DFT results

- Ca2Au3Bi (P6/mmm, hexagonal): r2SCAN+SOC (remark: doubtful) D(E) averaged from about 0.4 eV below to about 0.4 eV above E_F 0.347 states/eV per atom
- LiAgGa2S4 (I-4): DFT-PBEsol volume 20.3 Å^3/atom
- VCrRuGa (F-43m), (110) surface, 4.2 Å film: DFT-r2SCAN (remark: doubtful: it includes the strain energy of another functional's geometry) surface formation energy 2.06 J/m^2
- TiCo2Si, (110)-oriented film, ca. 8 Å thick, outermost cobalt exchanged for rhodium: DFT-HSE06 electron spin polarization in an energy window around E_F 6.14 %
- Fe6NiPtB8 (C2, monoclinic): PET-OMat-S (machine-learned potential) isotropic aggregate V_S 3.775 km/s, elastic Debye temperature θ_D 617.5 K
- Al3BN2P2 (P3m1), neutral O interstitial, 32-atom cell: DFT (LDA) D(E) averaged from about 0.4 eV below to about 0.4 eV above E_F 0.079 states/eV per atom
- Hf3V2S10 (C2/m), sheet, 2 layers: r2SCAN+D3(BJ) cleavage energy E_cl 0.38 J/m^2
- ordered Mg0.2Zn0.8Pt (P4/mmm, tetragonal): DFT-PBEsol elastic stiffness constant C33 224.0 GPa, elastic stiffness constant C44 88.63 GPa, isotropic Poisson ratio (VRH) 0.331, polycrystalline longitudinal sound velocity 4.381 km/s, isotropic aggregate V_S 2.200 km/s, elastic Debye temperature θ_D 303.2 K
- Rh2Al3 (P-3m1): SOGGA11 volume 15.5 Å^3/atom
- Fe4Pt (I4/m, tetragonal): HSEsol D(E) averaged from about 0.4 eV below to about 0.4 eV above E_F 0.343 states/eV per atom, electron spin polarization in an energy window around E_F -36.57 %, maximum spin magnetic moment on a single atom 3.147 μB
- (010) ordered Hg0.2Zn0.8S0.4Te0.6 surface (Cm, monoclinic), film 6.2 angstroms in thickness: DFT-r2SCAN surface formation energy 0.30 J/m^2
- (11-20) IrCu3 surface (R-3m, rhombohedral), film 3.9 angstroms in thickness: DFT-PBEsol (remark: doubtful) D(E) averaged from about 0.2 eV below to about 0.2 eV above E_F 0.847 states/eV per atom